Computed values

bixbyite Y2O3, complex of a Hf-for-Y substitution and a Hf-for-Y substitution by DFT-HSE06 → spin magnetic moment in the +2 charge state 0 Bohr magnetons, spin magnetic moment in the +1 charge state 1 Bohr magnetons, spin magnetic moment in the 0 charge state 0 Bohr magnetons, spin magnetic moment in the -1 charge state 1 Bohr magnetons
α-quartz SiO2 (P3_221), complex of a C-for-O substitution and a Zr-for-Si substitution by DFT-HSE06 (remark: C_O–Zr_Si(+3) has rearranged away from the named sites; C_O–Zr_Si(+3) may not be converged) → spin magnetic moment in the +3 charge state 1 Bohr magnetons
monoclinic ZrO2, complex of a Cl-for-O substitution and a Si-for-Zr substitution by DFT-HSE06 (remark: Cl_O–Si_Zr(+5) can rearrange into a lower defect; Cl_O–Si_Zr(+5) may not be converged; the host may rearrange around Cl_O–Si_Zr(+5)) → spin magnetic moment in the +5 charge state 0 Bohr magnetons
m-HfO2, complex of an In-for-Hf substitution and a Si-for-Hf substitution by DFT-HSE06 (remark: the host may rearrange around In_Hf–Si_Hf(+2)) → spin magnetic moment in the +2 charge state 3 Bohr magnetons